TiTaRu2 (No. 225), (331) facet
functional: GGA-PBEsol
vacuum work function: 4.17 eV

MgGa3 (Pm-3m)
functional: r²SCAN
calculated bandgap energy: 0.00 eV

Ag4Hf3S8 (P213)
functional: r²SCAN
calculated density: 6.21 g cm⁻³
energy relative to the most stable decomposition products: 9 meV atom⁻¹
E_coh per atom: 4.74 eV/atom

SrHfO3 (Pnma)
functional: r²SCAN
bulk modulus B0: 167 GPa

Cu2ZnTiTe4 (No. 111), temperature: 900, bands: hse06, carriers: holes, doping: 19
functional: strained cells' levels (r2SCAN, without spin-orbit coupling)
hole deformation potential Ξh: 1.3 eV

Lu5CN4 (No. 129), (001) facet
functional: r²SCAN
vacuum work function: 4.48 eV

Re4Al3 (No. 139), (001) facet
functional: r²SCAN
vacuum work function: 2.66 eV

SrCu2O2 (I41/amd), temperature: 300
functional: Boltzmann equation in PET-MAD, on a structure that the potential relaxed and DFT didn't
off-diagonal share of the lattice thermal conductivity at 300 K in an MLIP-based BTE calculation: 14.72 %
relative weight of the four-phonon channel in the scattering of phonons that carry heat, from MLIP-based Boltzmann transport at 300 K: 18.5 %
phonon mean-free-path at a normalised accumulated thermal conductivity of 0.5 at 300 K (Peierls–Boltzmann equation, ML interatomic potential): 6.8 nm
a-axis lattice thermal conductivity at 300 K (BTE, machine-learned potential): 2.20 W/(m·K)
b-axis lattice thermal conductivity at 300 K (machine-learned interatomic potential, phonon BTE): 2.20 W/(m·K)
phonon thermal conductivity along the c axis at 300 K from the BTE with an ML potential: 2.36 W/(m·K)

AlVWO6 (No. 60)
functional: r2SCAN+U
E_f: -2.62 eV/atom

WC-type VN, spin-orbit: if heavy
functional: r²SCAN
ρph(300 K) along the best-conducting direction (r2SCAN, SOC-corrected where applicable): 19.39 micro-ohm cm
resistivity anisotropy ρ_max/ρ_min (r2SCAN, with any spin-orbit correction): 1.10
electrical resistivity due to phonon scattering at 77 K in the Ziman approximation, using r2SCAN with any correction for spin-orbit interaction: 0.64 micro-ohm cm
relative temperature coefficient of the electron-phonon resistivity, d(ln ρ)/dT, at 300 K: 0.578 % per K
electron Drude lifetime τD at T = 300 K from r2SCAN, with spin–orbit correction if any: 94.9 fs
bare plasma frequency from the r2SCAN functional, after any correction for spin-orbit effects: 1.61 eV

MgCdSb2 (No. 14), temperature: 300
functional: Boltzmann equation in r2SCAN+rVV10
average κL at 300 K (BTE, r2SCAN): 1.63 W/(m·K)
lattice thermal conductivity along the least conductive direction at 300 K (BTE, r2SCAN): 1.50 W/(m·K)
highest-to-lowest directional ratio of lattice thermal conductivity κl at 300 K obtained by solving the BTE with r2SCAN force constants: 1.19
average frequency-normalised phonon linewidth at 300 K (Boltzmann transport, r2SCAN): 3.29 %
fractional contribution of intermode tunnelling to κph at T = 300 K from the phonon Boltzmann equation in r2SCAN: 7.53 %

LaSbSiO6 (No. 149)
functional: HSE
E_f: -2.56 eV/atom

Li3B2C6 (No. 191)
functional: r²SCAN
net magnetization: 0.00 Bohr magnetons per atom

Al2S3 (No. 62)
functional: DD-RSH-CAM
calculated bandgap difference (lowest direct − fundamental, DD-RSH-CAM): 0.20 eV

CaB2C14 (No. 42)
functional: r²SCAN
net magnetization: 0.00 Bohr magnetons per atom

HfGe2N4 (No. 91)
functional: HSE
E_f: -0.42 eV/atom

CuGaGe2P4 (I-42m), temperature: 300
functional: Boltzmann equation in PET-MAD, on a structure that the potential relaxed and DFT didn't
off-diagonal share of the lattice thermal conductivity at 300 K in an MLIP-based BTE calculation: 0.44 %
relative weight of the four-phonon channel in the scattering of phonons that carry heat, from MLIP-based Boltzmann transport at 300 K: 14.4 %
phonon mean-free-path at a normalised accumulated thermal conductivity of 0.5 at 300 K (Peierls–Boltzmann equation, ML interatomic potential): 398.2 nm
a-axis lattice thermal conductivity at 300 K (BTE, machine-learned potential): 38.19 W/(m·K)
b-axis lattice thermal conductivity at 300 K (machine-learned interatomic potential, phonon BTE): 38.19 W/(m·K)
phonon thermal conductivity along the c axis at 300 K from the BTE with an ML potential: 36.41 W/(m·K)

Re4Os2Ir (No. 11)
functional: r²SCAN
bulk modulus B0: 407 GPa

NiPd2Ga2Al (P212121), no spin
functional: r²SCAN
volume: 13.8 Å3/atom

YInN2 (No. 33)
functional: r²SCAN
calculated minimum direct energy gap: 2.03 eV

Ca3MgAg3 (Cmcm)
functional: GGA-PBEsol
E_f: -0.29 eV/atom

Cu16O7 (No. 217), temperature: 600, bands: hse06, doping: 21
functional: Boltzmann transport at a constant relaxation time (r2SCAN's bands fitted to HSE06's, with spin-orbit coupling)
CRTA Seebeck coefficient α at a p-type doping level of 10²¹ cm⁻³ and 600 K: 178 μV K⁻¹
hole conductivity effective mass at p = 10²¹ cm⁻³ and 600 K: 4.89 m0
Fermi surface complexity factor at a hole concentration of 10²¹ cm⁻³ and 600 K: 0.7
maximum p-type power factor at 600 K (τ = 10 fs): 18.3 μW/(cm K²)
p-type PF_max (best axis, 600 K, τ = 10 fs): 18.3 μW/(cm K²)
p-type power factor anisotropy at 600 K (best-axis peak over worst-axis value at the same doping): 1.0

cubic AlN (No. 216), temperature: 300
functional: HSE
lattice thermal conductivity (LTC) along the highest-LTC direction, HSE06-BTE, 300 K: 313.60 W/(m·K)
directionally averaged lattice thermal conductivity κL of the isotopically pure crystal at 300 K from the HSE06 phonon BTE: 313.93 W/(m·K)
relative weight of the four-phonon channel in the scattering of phonons that carry heat, from HSE06-based Boltzmann transport at 300 K: 2.0 %
phonon mean free path at which the normalized cumulative κL reaches 0.5 (BTE with HSE06, T = 300 K): 168.2 nm
BTE-calculated a-axis lattice thermal conductivity κL at T = 300 K at the HSE06 level: 313.60 W/(m·K)
phononic thermal conductivity κph parallel to the crystallographic b axis at 300 K from the BTE at the HSE06 level: 313.60 W/(m·K)
measured: AlN (P63mc): thermal conductivity 285 W/(m K) (300 K)

ZrO(O2) (P21/m)
functional: r²SCAN
calculated density: 4.88 g cm⁻³
energy relative to the most stable decomposition products: 209 meV atom⁻¹
E_coh per atom: 6.16 eV/atom